Task: estimate the r²SCAN result for CaMg6Ga (Amm2).
Answer: mean Bader charge (Mg) 0.23 e

Q: What does r²SCAN give for trigonal Sc4C (P-3m1)?
A: The mean Bader charge (Sc) is 0.58 e.

Q: What does r2SCAN+rVV10 give for orthorhombic Cs3PtO2 (Pnnm)?
A: The mean Bader charge (Cs) is 0.78 e, the mean Bader charge (Pt) is 0.01 e and the mean Bader charge (O) is -1.17 e.

Task: estimate the r²SCAN result for orthorhombic Ba3Al2SnSi (Imm2).
Answer: mean Bader charge (Al) 0.30 e

Task: estimate the r2SCAN+U result for triclinic Ca2CoRuO6 (P-1).
Answer: mean Bader charge (Ca) 1.62 e, mean Bader charge (Co) 1.76 e, mean Bader charge (Ru) 2.12 e and mean Bader charge (O) -1.18 e

Task: estimate the r²SCAN result for tetragonal Mn3As (I4/mmm).
Answer: mean Bader charge (Mn) 0.35 e and mean Bader charge (As) -1.05 e

Q: What does r2SCAN+rVV10 give for monoclinic Na2MgPaSe4 (P2/m)?
A: The mean Bader charge (Na) is 0.86 e, the mean Bader charge (Mg) is 1.69 e, the mean Bader charge (Pa) is 2.11 e and the mean Bader charge (Se) is -1.38 e.

Q: What does r²SCAN give for tetragonal Y2ScPd (P4/mmm)?
A: The mean Bader charge (Sc) is -0.25 e.

Q: What does r²SCAN give for tetragonal VRh4Zn2Ge (P4/mmm)?
A: The mean Bader charge (V) is 1.24 e, the mean Bader charge (Rh) is -0.64 e, the mean Bader charge (Zn) is 0.45 e and the mean Bader charge (Ge) is 0.43 e.

Task: estimate the r²SCAN result for trigonal CeAuSiH (P-3m1).
Answer: mean Bader charge (Ce) 1.62 e, mean Bader charge (Au) -1.41 e, mean Bader charge (Si) 0.48 e and mean Bader charge (H) -0.69 e

Q: What does r2SCAN+rVV10 give for orthorhombic CuInUSe3 (Cmcm)?
A: The mean Bader charge (Cu) is 0.31 e, the mean Bader charge (In) is 0.68 e, the mean Bader charge (U) is 1.92 e and the mean Bader charge (Se) is -0.97 e.

Task: estimate the r²SCAN result for tetragonal NiPd9Cu2 (P4/mmm).
Answer: mean Bader charge (Ni) 0.44 e, mean Bader charge (Pd) -0.12 e and mean Bader charge (Cu) 0.31 e